DFT results

The reaction P (adatom) + Si (top layer) → P (top layer) + Si (adatom) (incorporation of an adatom) on clean Si(001)-2×1, strained by +3.0% in its plane (2.51 nm² cell) was studied in HSE06-D3(BJ)//r2SCAN+rVV10 (remark: not checked against measurements; a bare dimer is flat rather than buckled in some state; its electronic state is in doubt; on this stretched face a flat dimer may be lower), where its ΔE of incorporation (negative = energetically favorable) equals -0.26 eV.

The reaction Bi (adatom) + Si (top layer) → Bi (top layer) + Si (adatom) (incorporation of an adatom) on clean Si(001)-2x1 with its in-plane lattice constant changed by +1.5% (2.44 nm² cell) was studied in r2SCAN+rVV10 (remark: not checked against measurements; includes a change in the dimers' buckling and spins; includes a rearrangement of the surface), where its ΔE of incorporation (negative = energetically favorable) equals -0.16 eV.